Simulation summary

bare Si(100), with buckled dimers (p(2×2)) versus amorphous Si2N2O with 1.7 NH2, 3.4 OH and 3.4 NH per nm², initial uptake of GeCl4 with no inhibitor, precursor at 10 Pa | transition-state theory on rev-vdW-DF2//r2SCAN+rVV10 (no better than guessing on published processes) (remark: this method missed its lab check on sticking probabilities; first steps on ideal surfaces, not a film's selectivity; one patch of a glass that a learned potential made; the slab has a lower form; this approach missed its lab check on selectivity; uptake on bare Si may be too low) | number of orders of magnitude by which the uptake rate on bare Si exceeds that on Si₂N₂O at 400 °C: 4.4 | number of orders of magnitude by which the uptake rate on bare Si exceeds that on Si₂N₂O at 500 °C: 4.1 | number of orders of magnitude by which the uptake rate on bare Si exceeds that on Si₂N₂O at 600 °C: 3.8